Ti5O2 in C2/c, (510) surface | r2SCAN | work function 3.9 eV
TiTe3 in P21/m | optB86b-vdW | E_form -0.5 eV/atom
ThFeSi₃ in I4mm | r2SCAN | bulk modulus 135 GPa
Nb₂FeB₂ in P4/mbm | r2SCAN | total magnetic moment per atom 0.0 μ_B/atom
24R-SiC in R3m | diffusion Monte Carlo on cohesion (with LDA's fixed nodes, against r2SCAN) | DMC correction to E_coh 0.10 eV/atom
KNa4Cl5 in R-3m | HSE06 | theoretical direct gap Eg^dir 6.54 eV
Zr4Co2In4Sb in P2/m | r2SCAN | maximum local moment m_max 1.24 Bohr magnetons | μ0M 0.00 T | Fermi-level spin polarization magnitude 0.00 % | ferromagnetic stabilization energy relative to the lowest competing magnetic order -59 meV per magnetic atom
Ag₂PdP₂O₇ in C2/c | r2SCAN+rVV10 | E_form -1.6 eV/atom